RbVP<sub>2</sub>S<sub>7</sub> [C2, no. 5] / r²SCAN+rVV10 / elastic modulus c<sub>11</sub> 82.1 GPa / elastic modulus c<sub>12</sub> 15.8 GPa / elastic modulus c<sub>13</sub> 11.4 GPa / elastic modulus c<sub>22</sub> 53.6 GPa / elastic modulus c<sub>23</sub> 7.7 GPa / elastic modulus c<sub>33</sub> 29.5 GPa
ZnGeN<sub>2</sub> [P2<sub>1</sub>/c, no. 14] / r2SCAN meta-GGA / elastic modulus c<sub>11</sub> 244 GPa / elastic modulus c<sub>12</sub> 113 GPa / elastic modulus c<sub>13</sub> 98.3 GPa / elastic modulus c<sub>22</sub> 274 GPa / elastic modulus c<sub>23</sub> 130 GPa / elastic modulus c<sub>33</sub> 333 GPa
Y<sub>2</sub>Sb [P4/nmm, no. 129] / r²SCAN+rVV10 / elastic modulus c<sub>11</sub> 105 GPa / elastic modulus c<sub>12</sub> 47.1 GPa / elastic modulus c<sub>13</sub> 35.4 GPa / elastic modulus c<sub>33</sub> 156 GPa / elastic modulus c<sub>44</sub> 38.4 GPa / elastic modulus c<sub>66</sub> 49.9 GPa
Sc2TiAlN [P4/mmm] / r2SCAN meta-GGA / elastic modulus c<sub>11</sub> 243 GPa / elastic modulus c<sub>12</sub> 36.0 GPa / elastic modulus c<sub>13</sub> 77.3 GPa / elastic modulus c<sub>33</sub> 279 GPa / elastic modulus c<sub>44</sub> 89.5 GPa / elastic modulus c<sub>66</sub> 82.5 GPa
TiCoIrAl [F-43m, no. 216] / r2SCAN meta-GGA / elastic modulus c<sub>11</sub> 310 GPa / elastic modulus c<sub>12</sub> 160 GPa / elastic modulus c<sub>44</sub> 137 GPa
W<sub>2</sub>AlB [P6<sub>3</sub>/mmc, no. 194] / r2SCAN meta-GGA / elastic modulus c<sub>11</sub> 351 GPa / elastic modulus c<sub>12</sub> 114 GPa / elastic modulus c<sub>13</sub> 181 GPa / elastic modulus c<sub>33</sub> 317 GPa / elastic modulus c<sub>44</sub> 179 GPa
BaFe<sub>2</sub>Nb<sub>4</sub>O<sub>14</sub> [P-1, no. 2] / r²SCAN+U / elastic modulus c<sub>44</sub> 21.9 GPa / elastic modulus c<sub>55</sub> 24.7 GPa / elastic modulus c<sub>66</sub> 26.5 GPa / elastic modulus c<sub>14</sub> -2.5 GPa / elastic modulus c<sub>15</sub> 10.3 GPa / elastic modulus c<sub>16</sub> -7.2 GPa
Sr2CdTeO6 [P21/c] / r2SCAN meta-GGA / elastic modulus c<sub>46</sub> -3.7 GPa
Ba<sub>2</sub>PtAg<sub>2</sub> [C2/m, no. 12] / r2SCAN meta-GGA / elastic modulus c<sub>44</sub> 16.8 GPa / elastic modulus c<sub>55</sub> 17.7 GPa / elastic modulus c<sub>66</sub> 14.8 GPa / elastic modulus c<sub>15</sub> -3.7 GPa / elastic modulus c<sub>25</sub> -5.6 GPa / elastic modulus c<sub>35</sub> -4.6 GPa
Ta<sub>7</sub>Ru<sub>6</sub>B<sub>8</sub> [P6/m, no. 175] / r2SCAN meta-GGA / elastic modulus c<sub>11</sub> 530 GPa / elastic modulus c<sub>12</sub> 182 GPa / elastic modulus c<sub>13</sub> 237 GPa / elastic modulus c<sub>33</sub> 425 GPa / elastic modulus c<sub>44</sub> 214 GPa
Ba<sub>3</sub>Zn<sub>8</sub>Ga<sub>3</sub> [C2/m, no. 12] / r2SCAN meta-GGA / elastic modulus c<sub>46</sub> 7.8 GPa
Sr<sub>3</sub>Nb<sub>2</sub>O<sub>7</sub> [I4/mmm, no. 139] / r2SCAN meta-GGA / elastic modulus c<sub>11</sub> 322 GPa / elastic modulus c<sub>12</sub> 73.8 GPa / elastic modulus c<sub>13</sub> 89.0 GPa / elastic modulus c<sub>33</sub> 275 GPa / elastic modulus c<sub>44</sub> 62.7 GPa / elastic modulus c<sub>66</sub> 57.6 GPa
Ba<sub>2</sub>AuIn<sub>3</sub> [Cm, no. 8] / r2SCAN meta-GGA / elastic modulus c<sub>11</sub> 54.9 GPa / elastic modulus c<sub>12</sub> 29.6 GPa / elastic modulus c<sub>13</sub> 18.5 GPa / elastic modulus c<sub>22</sub> 70.9 GPa / elastic modulus c<sub>23</sub> 27.5 GPa / elastic modulus c<sub>33</sub> 59.9 GPa
PdCuAu4 [C2/m] / r2SCAN meta-GGA (remark: elastically unstable) / elastic modulus c<sub>11</sub> 231 GPa / elastic modulus c<sub>12</sub> 119 GPa / elastic modulus c<sub>13</sub> 132 GPa / elastic modulus c<sub>22</sub> 230 GPa / elastic modulus c<sub>23</sub> 108 GPa / elastic modulus c<sub>33</sub> 237 GPa
Y<sub>2</sub>Ni<sub>3</sub>Si [P6<sub>3</sub>/mmc, no. 194] / r2SCAN meta-GGA / elastic modulus c<sub>11</sub> 228 GPa / elastic modulus c<sub>12</sub> 65.0 GPa / elastic modulus c<sub>13</sub> 78.0 GPa / elastic modulus c<sub>33</sub> 238 GPa / elastic modulus c<sub>44</sub> 49.3 GPa
Zr6AlN [R-3] / r2SCAN meta-GGA / elastic modulus c<sub>15</sub> -16.8 GPa
SrAg<sub>2</sub>Zn<sub>4</sub> [I4/mmm, no. 139] / r2SCAN meta-GGA / elastic modulus c<sub>11</sub> 121 GPa / elastic modulus c<sub>12</sub> 51.4 GPa / elastic modulus c<sub>13</sub> 35.1 GPa / elastic modulus c<sub>33</sub> 154 GPa / elastic modulus c<sub>44</sub> 17.6 GPa / elastic modulus c<sub>66</sub> 30.1 GPa
BaMg4Pd2 [P42/mnm] / r2SCAN meta-GGA / elastic modulus c<sub>11</sub> 71.5 GPa / elastic modulus c<sub>12</sub> 36.3 GPa / elastic modulus c<sub>13</sub> 41.4 GPa / elastic modulus c<sub>33</sub> 80.9 GPa / elastic modulus c<sub>44</sub> 30.4 GPa / elastic modulus c<sub>66</sub> 26.7 GPa
YTiAu<sub>6</sub> [Pmm2, no. 25] / r2SCAN meta-GGA / elastic modulus c<sub>44</sub> 53.2 GPa / elastic modulus c<sub>55</sub> 34.0 GPa / elastic modulus c<sub>66</sub> 34.9 GPa
C<sub>10</sub>H<sub>24</sub>Mn<sub>2</sub>O<sub>14</sub> [P-1, no. 2] / r²SCAN+rVV10 / elastic modulus c<sub>44</sub> 7.9 GPa / elastic modulus c<sub>55</sub> 13.2 GPa / elastic modulus c<sub>66</sub> 14.0 GPa / elastic modulus c<sub>14</sub> 4.0 GPa / elastic modulus c<sub>15</sub> -14.6 GPa / elastic modulus c<sub>16</sub> -3.9 GPa
SrB<sub>2</sub>TeO<sub>6</sub> [R-3, no. 148] / r2SCAN meta-GGA / elastic modulus c<sub>15</sub> -12.4 GPa
Ni<sub>2</sub>PtSb<sub>6</sub> [P-31m, no. 162] / r2SCAN meta-GGA / elastic modulus c<sub>11</sub> 189 GPa / elastic modulus c<sub>12</sub> 56.9 GPa / elastic modulus c<sub>13</sub> 69.2 GPa / elastic modulus c<sub>33</sub> 144 GPa / elastic modulus c<sub>44</sub> 83.2 GPa / elastic modulus c<sub>15</sub> 6.0 GPa
SrZn<sub>2</sub> [Imma, no. 74] / r2SCAN meta-GGA / elastic modulus c<sub>11</sub> 83.3 GPa / elastic modulus c<sub>12</sub> 17.8 GPa / elastic modulus c<sub>13</sub> 35.4 GPa / elastic modulus c<sub>22</sub> 71.8 GPa / elastic modulus c<sub>23</sub> 25.6 GPa / elastic modulus c<sub>33</sub> 50.8 GPa
ZrCoNi2 [P4/mmm] / r2SCAN meta-GGA / elastic modulus c<sub>11</sub> 266 GPa / elastic modulus c<sub>12</sub> 138 GPa / elastic modulus c<sub>13</sub> 131 GPa / elastic modulus c<sub>33</sub> 292 GPa / elastic modulus c<sub>44</sub> 114 GPa / elastic modulus c<sub>66</sub> 116 GPa
PrNi<sub>2</sub>P<sub>2</sub> [I4/mmm, no. 139] / r2SCAN meta-GGA / elastic modulus c<sub>11</sub> 267 GPa / elastic modulus c<sub>12</sub> 72.0 GPa / elastic modulus c<sub>13</sub> 87.9 GPa / elastic modulus c<sub>33</sub> 166 GPa / elastic modulus c<sub>44</sub> 109 GPa / elastic modulus c<sub>66</sub> 69.7 GPa
Nb<sub>6</sub>VGa [Pm-3, no. 200] / r2SCAN meta-GGA / elastic modulus c<sub>11</sub> 284 GPa / elastic modulus c<sub>12</sub> 116 GPa / elastic modulus c<sub>44</sub> 62.2 GPa
FeRhAs4 [P2/m] / r2SCAN meta-GGA / elastic modulus c<sub>11</sub> 284 GPa / elastic modulus c<sub>12</sub> 117 GPa / elastic modulus c<sub>13</sub> 74.9 GPa / elastic modulus c<sub>22</sub> 166 GPa / elastic modulus c<sub>23</sub> 46.7 GPa / elastic modulus c<sub>33</sub> 347 GPa
SnO [Pca21] / r²SCAN+rVV10 / elastic modulus c<sub>44</sub> 15.1 GPa / elastic modulus c<sub>55</sub> 32.2 GPa / elastic modulus c<sub>66</sub> 9.7 GPa
NiTi<sub>2</sub>(PO<sub>4</sub>)<sub>3</sub> [R-3c, no. 167] / r²SCAN+U / elastic modulus c<sub>11</sub> 256 GPa / elastic modulus c<sub>12</sub> 120 GPa / elastic modulus c<sub>13</sub> 95.1 GPa / elastic modulus c<sub>33</sub> 201 GPa / elastic modulus c<sub>44</sub> 58.8 GPa / elastic modulus c<sub>14</sub> -3.1 GPa
BaPdF<sub>5</sub> [C2/c, no. 15] / r2SCAN meta-GGA (remark: elastically unstable) / elastic modulus c<sub>46</sub> -10.5 GPa
Sr<sub>2</sub>SnMoO<sub>6</sub> [P2<sub>1</sub>/c, no. 14] / r2SCAN meta-GGA / elastic modulus c<sub>11</sub> 274 GPa / elastic modulus c<sub>12</sub> 124 GPa / elastic modulus c<sub>13</sub> 123 GPa / elastic modulus c<sub>22</sub> 279 GPa / elastic modulus c<sub>23</sub> 99.3 GPa / elastic modulus c<sub>33</sub> 276 GPa
CaAg<sub>4</sub> [I4/m, no. 87] / r2SCAN meta-GGA / elastic modulus c<sub>11</sub> 101 GPa / elastic modulus c<sub>12</sub> 58.3 GPa / elastic modulus c<sub>13</sub> 55.2 GPa / elastic modulus c<sub>33</sub> 62.5 GPa / elastic modulus c<sub>44</sub> 24.2 GPa / elastic modulus c<sub>66</sub> 27.2 GPa